- Zr₂VMo [R3̄m]: HSE06 hybrid DFT N(E) within ~0.4 eV of E_F 0.870 states/eV per atom, largest local magnetic moment (spin contribution) 2.681 μ_B
- Nb₅WC₃N₃ [P3m1]: TPSS N(E) within ~0.4 eV of E_F 0.363 states/eV per atom
- YNb₃Al₈ [R3m]: r2SCAN+SOC N(E) within ~0.4 eV of E_F 0.435 states/eV per atom
- Hf2Zr2Se4STe3 [Pm]: optPBE-vdW N(E) within ~0.4 eV of E_F 0.208 states/eV per atom
- Ag₅Sn [R32]: DFT (PBEsol) N(E) within ~0.4 eV of E_F 0.268 states/eV per atom, highest Γ-point phonon frequency of the simulation cell 165.4 1/cm
- Zr₂GaN [Cm]: r2SCAN+SOC N(E) within ~0.4 eV of E_F 0.367 states/eV per atom
- Cd4Te3O [P-43m]: vdW-DF-cx N(E) within ~0.4 eV of E_F 0.347 states/eV per atom
- CrNb₂CN₂ [Immm], +3% biaxial strain in the (010) plane: HSE06 hybrid DFT N(E) within ~0.4 eV of E_F 0.309 states/eV per atom, largest local magnetic moment (spin contribution) 2.602 μ_B, strain energy 34.42 meV per atom, mean biaxial stress (tension positive) 16.47 GPa
- TaWV₂S₈ [P3m1]: r2SCAN+rVV10 N(E) within ~0.4 eV of E_F 0.263 states/eV per atom, spin polarization P close to the Fermi level -35.24 %, largest local magnetic moment (spin contribution) 1.029 μ_B
- Mn3Co4Ru2Bi3 [Imm2]: DFT (PBEsol) N(E) within ~0.4 eV of E_F 0.553 states/eV per atom, spin polarization P close to the Fermi level 27.23 %, highest Γ-point phonon frequency of the simulation cell 221.3 1/cm, largest local magnetic moment (spin contribution) 3.522 μ_B, ΔH_mix relative to MnRu₂Bi (Fm3̄m) and MnCo₂Bi (Fm3̄m) 24.23 meV per atom
- Zr₃Ge₃Ta₂C₂ [Fmmm]: r2SCAN meta-GGA N(E) within ~0.4 eV of E_F 0.682 states/eV per atom, highest Γ-point phonon frequency of the simulation cell 649.4 1/cm
- Ni₃AgAu₂In₆ [R3̄], +4.5% biaxial strain in the (0001) plane: optB86b-vdW N(E) within ~0.4 eV of E_F 0.492 states/eV per atom
- MgHfPd₂ [Cmmm]: r2SCAN meta-GGA N(E) within ~0.4 eV of E_F 0.536 states/eV per atom
- CrMoNi₁₀ [I4/mmm]: r2SCAN+rVV10 (remark: doubtful) N(E) within ~0.4 eV of E_F 1.101 states/eV per atom, spin polarization P close to the Fermi level -50.27 %, largest local magnetic moment (spin contribution) 1.852 μ_B
- A15 Mo₃Pt: r2SCAN-L N(E) within ~0.4 eV of E_F 1.060 states/eV per atom
- Ti₃MoWAl [I4/mmm]: OFR2 N(E) within ~0.4 eV of E_F 1.002 states/eV per atom